Calculations on K2CuBiI6 (Fm-3m) with GGA-PBE yield a cell parameter a of 11.88 Å, a mass density of 4.411 g/cc and a mean nearest-neighbor separation of 3.139 Å.

With mBJ, we obtain for MgZn3S2Se2 (Cm) a calculated band gap E_g of 3.1 eV.